Calculated properties

According to r2SCAN, substitutional Ge on the Si site (Ge_Si) (next to 5 Hf, 3 Pd and 1 Si) in Hf2PdSi2 in C2/m (1 out of 12) has an energy of substitution of 0.55 eV.

At the r2SCAN level, substitutional Cu on the Co site (Cu_Co) in UCo2Ge2 in I4/mmm (1 out of 10) (remark: doubtful: it includes the strain energy of another functional's geometry) shows an energy of substitution of 0.45 eV.

According to PBEsol, substitutional Cl on the S site (Cl_S) (site 2 of 3) in Hf3Sn2S3Se7 in P3m1 (1 out of 9) (remark: doubtful: it includes the strain energy of another functional's geometry) has an energy of substitution of 0.11 eV.

At the PBEsol level, substitutional As on the Si site (As_Si) (next to 1 Fe, 7 Hf and 1 Si) in Hf2FeSi2 in C2/m (1 out of 12) shows an energy of substitution of 0.04 eV.

At the r2SCAN level, substitutional Rb on the Fr site (Rb_Fr) (next to 3 Cl and 3 H) in Fr3HCl2 in P-3m1 (1 out of 12) shows an energy of substitution of -0.03 eV.

At the HSE06 level, substitutional Sn on the In site (Sn_In) in Ag2BiInS4 in Pmn21 (1 out of 4) (remark: doubtful: it includes the strain energy of another functional's geometry) shows an energy of substitution of 1.38 eV.

At the OFR2 level, Cl substituting for As in wurtzite GaAs in P63mc (1 in 24) (remark: doubtful: it includes the strain energy of another functional's geometry) shows an energy of substitution of 1.68 eV.

At the PET-MAD-S 1.6 (machine-learned potential) level, substitutional Sn on the Bi site (Sn_Bi) (site 1 of 2) in SiBi4Te7 in P-3m1 (1 out of 16) (remark: doubtful: it includes the strain energy of another functional's geometry) shows an energy of substitution of -0.08 eV.

According to PET-OMat-S (machine-learned potential), Cd at a substitutional site (Cd_Cu) in Cu (copper) (1 out of 27) has an energy of substitution of 0.54 eV.

At the r²SCAN+D3(BJ) level, substitutional Hg on the Ag site (Hg_Ag) in AgNCO in P21/m (1 out of 8) shows an energy of substitution of 1.06 eV.

According to HSE06, substitutional I on the Cl site (I_Cl) (site 1 of 2) in Na2CdSnCl6 in R3 (1 out of 24) has an energy of substitution of 0.91 eV.

According to r2SCAN, substitutional vanadium on the Si site (site 5 of 5) in CaSi2O5 in P-1 (1 out of 8) has an energy of substitution of 1.95 eV.

At the PBEsol level, substitutional Hg on the Zn site (Hg_Zn) (4-fold site) in Ca2Zn3GaGe4 in C222 (1 out of 9) (remark: doubtful: it relaxed to a cell whose proportions differ from the given one's by over 8%) shows an energy of substitution of 0.31 eV.

According to PET-OMat-S+D3(BJ) (machine-learned potential), substitutional S on the Te site (S_Te) (next to 4 Cd) in Cd3HgTe4 in Amm2 (1 out of 16) has an energy of substitution of -0.50 eV.

According to HSE06, substitutional Zr on the vanadium site (Zr_V) in CsVN2 in Fd-3m (1 out of 8) (remark: doubtful: it includes the strain energy of another functional's geometry) has an energy of substitution of 0.82 eV.

At the LDA level, substitutional Al on the Zn site (Al_Zn) (site 1 of 3) in HgZnTe2 in P1 (1 out of 6) (remark: doubtful: it includes the strain energy of another functional's geometry) shows an energy of substitution of 0.54 eV.

According to SOGGA, substitutional C on the P site (C_P) in Sr4PSe2 in P21/m (1 out of 4) (remark: doubtful: it includes the strain energy of another functional's geometry) has an energy of substitution of 4.34 eV.

At the r2SCAN level, substitutional C on the O site (C_O) in NiAl2O4 (nickel aluminate) in I41/amd (1 out of 16) (remark: doubtful: the run may have ended in a false, metastable or unconverged electronic or spin state) shows an energy of substitution of 6.96 eV.

According to PBEsol, substitutional Cu on the Ag site (Cu_Ag) in SrScAgTe3 in P21/m (1 out of 4) has an energy of substitution of 0.15 eV.

At the PBEsol level, Ge substituting for C (next to 3 Mo and 3 Zr) in Zr2TiMoC4 in R3m (1 in 16) (remark: doubtful: the cell, or its vacuum, may be too small for this result) shows an energy of substitution of 1.79 eV.

At the SCAN+rVV10 level, Zn substituting for Al in HfAlC2 in P4/mmm (1 in 8) (remark: doubtful: it includes the strain energy of another functional's geometry) shows an energy of substitution of 2.24 eV.

At the PBEsol level, substitutional Mg on the Mn site (Mg_Mn) in Mn2Co4AlGe in R-3m (1 out of 8) shows an energy of substitution of 0.57 eV.

At the SOGGA level, substitutional Al on the vanadium site (Al_V) in Ni3V2O8 (nickel orthovanadate) in Cmce (1 out of 4) (remark: doubtful: it includes the strain energy of another functional's geometry) shows an energy of substitution of 1.12 eV.

According to mBEEF, substitutional Cd on the Pd site (Cd_Pd) (12-fold site) in HfPd5Al in P4/mmm (1 out of 20) (remark: doubtful: it includes the strain energy of another functional's geometry) has an energy of substitution of 1.01 eV.